Computed values

Compound; Space group; Case; Functional; Remark; Result
SrLiSeF; P4/nmm; -; mTASK; doubtful; orientationally averaged effective hole mass (harmonic average) 0.955 m_0
ZnIn₈; I4/mmm, No. 139; -; SevenNet-l3i5 (machine-learned potential); -; formation energy per atom 0.03 eV/atom
Al3S4; Fd-3m; -; MACE-MPA-0 (machine-learned potential); -; Debye temperature derived from elastic moduli 449.2 K
YPd₅Ge₂; Immm, No. 71; -; vdW-DF3-opt2; doubtful: it includes the strain energy of another functional's geometry; formation energy per atom -0.65 eV/atom
AuCuIn₂Bi₄; P3m1, No. 156; -; DFT-PBEsol; -; formation energy per atom 0.04 eV/atom
Fe₂InSi; P4/mmm, No. 123; spins alternating (110) planes; DFT-HSE06; doubtful: it includes the strain energy of another functional's geometry; energy difference E − E(FM start) 23.18 meV per Fe atom
Ti5Cr; Cmmm; -; MACE-MPA-0 (machine-learned potential); -; "polycrystalline shear modulus in the Voigt-Reuss-Hill approximation 42.78 GPa; isotropic Young's modulus in the Voigt–Reuss–Hill (VRH) scheme 115.3 GPa; VRH Poisson's ratio 0.347; longitudinal wave velocity of the polycrystalline aggregate 6.022 km/s; transverse wave speed cT in a polycrystalline solid 2.912 km/s; Debye temperature derived from elastic moduli 386.9 K"
Sc₂RuAu; Fm3̄m, No. 225; -; PET-MAD-S 1.6 (machine-learned potential); -; compression modulus 134 GPa